Simulation summary

DFT-r2SCAN gives TaP in Cmcm, no. 63 a lattice parameter along the a axis of 3.191 Å, a b of 8.918 Å, a lattice parameter c of 4.343 Å, a ρ of 11.39 g/cm³, an average nearest-neighbor distance of 2.505 Å and a d<sub>min</sub>(P–first shell) of 2.505 Å. In experiments on TaP (tetragonal, I41md), the density is 11.15 g/cm³ (theoretical density). r2SCAN+D3(BJ) gives C12H8AgN5O3 in C2 a calculated lowest direct band-gap energy E<sub>dir</sub> of 1.918 eV. SevenNet-l3i5 (machine-learned potential) predicts that Y<sub>8</sub>Fe in P-62m, no. 189 has a formation enthalpy of 0.04 eV per atom. SCAN predicts that LiYbPb in P-6m2, no. 187 has a near-Fermi-level density of states (DOS, window half-width ≈ 0.2 eV) of 0.338 states/eV per atom. DFT (LDA) gives Mg<sub>6</sub>S<sub>5</sub>Te in C2, no. 5 (remark: doubtful: it includes the strain energy of another functional's geometry) a formation enthalpy of -1.31 eV per atom. r2SCAN-L gives Fe2Pd6Au in Fmmm (spins alternating (110) planes) a near-Fermi-level density of states (DOS, window half-width ≈ 0.4 eV) of 0.927 states/eV per atom and a largest atomic spin magnetic moment of 3.276 μB. DFT-PBEsol predicts that UGeO<sub>4</sub> in I4<sub>1</sub>/amd, no. 141 has a largest atomic spin magnetic moment of 1.624 μB. DFT-PBEsol predicts that In7P2As4Sb in R3m has an atomic volume of 28.3 Å3/atom.